crystal; symmetry; case; method; remark; result
GdCu2Ge2; I4/mmm; (100) surface, 4.0 Å film; GGA-PBEsol; doubtful; density of states within about 0.2 eV of the Fermi level 0.423 states/eV per atom
SnZr₃; -; (001)-oriented slab, thickness ≈ 10 Å, Ge substituted for the outermost Sn; HSE; -; density of states within about 0.2 eV of the Fermi level 0.810 states/eV per atom
YScAl2O6; Pmn21; -; r²SCAN; -; "transverse speed of sound in a polycrystal 5.112 km/s; elastic Debye temperature 791.3 K"
tetragonal Pt₁₂RhIr₂; No. 87; -; PET-OMat-S (machine-learned potential); -; "elastic constant C44 85.25 GPa; highest zone-centre vibration of the computed cell 179.8 cm⁻¹; energy of mixing from RhPt4 and IrPt4 in the I4/m structure -1.226 meV/atom; Poisson's ratio (Hill average) 0.376; longitudinal speed of sound in a polycrystal 4.039 km/s; transverse speed of sound in a polycrystal 1.798 km/s"
monoclinic Mo₈W₂Ta; No. 12; (110) surface, 8.3-Å-thick slab; r²SCAN; -; "mean distance to the nearest neighbour 2.580 Å; distance between the film's outermost nuclei 7.407 Å; shortest distance between two atoms 2.448 Å"
cubic CuPdYLa; No. 216; (110) surface, 7.5-Å-thick slab; HSEsol+SOC; -; work function 3.0 eV
hexagonal ordered ScTe₀.₅Se₀.₅; No. 194; (112̄0) surface, 7.8-Å-thick slab; HSE; -; calculated band gap 0.0 eV
triclinic ordered PtSe₁.₈Te₀.₂; No. 1; neutral selenium vacancy (site 2 of 9), simulation box of 30 atoms; r²SCAN+rVV10; -; density of states within about 0.4 eV of the Fermi level 0.265 states/eV per atom
monoclinic In₂Cu₂Sb; No. 12; -; GGA-PBEsol; -; density of states within about 0.2 eV of the Fermi level 0.354 states/eV per atom
orthorhombic lanthanum copper oxide; -; manganese substitutional on copper, on 1 of 4 sublattice sites; GGA-PBEsol; -; "density of states within about 0.4 eV of the Fermi level 0.125 states/eV per atom; spin polarisation near the Fermi level 36.28 %; net spin moment of the cell 4.007 μB; largest spin moment on one atom 3.181 μB"
rhombohedral Pb₄SSe₂Te; No. 160; -; HSE03; -; calculated band gap 0.8 eV
Ba4Bi2O; P21/m; neutral O vacancy, 28-atom cell; r²SCAN; -; "net spin moment of the cell 0.001 μB; largest spin moment on one atom 0.048 μB"